Calculated properties

* Ag2In [Cmcm], biaxially strained by +0.75% in the (001) plane: GGA-PBEsol (remark: doubtful: the k-mesh, or the interpolation on it, may be too coarse; without LO-TO splitting) top zone-centre optical mode 167 1/cm
* Be4SO3 [Amm2], +1% biaxial strain in the (001) plane: r2SCAN+D3(BJ) (remark: without LO-TO splitting) top zone-centre optical mode 914 1/cm